Formula	System	Functional	Vertical displacement of TiH at 8.8 fs [Å]	Vertical displacement of TiH at 19.3 fs [Å]	Vertical displacement of TiH at 29.8 fs [Å]	Vertical displacement of TiH at 43.3 fs [Å]	Vertical displacement of TiH at 62.8 fs [Å]	Vertical displacement of TiH at 88.3 fs [Å]
initially adsorbate-free TiN(100) slab with H added at an areal density of 1.4 nm⁻²	recoil ejection of TiH from the surface, single 8.95 eV recoil event, entire TiH fragment knocked perpendicularly away from the surface, initially held by 5 Ti–N bonds with its Ti atom 1.75 Å lower than the highest atom, lateral cell area 0.71 nm², 0 K	r2SCAN molecular dynamics	0.510	1.07	1.53	2.00	2.51	3.02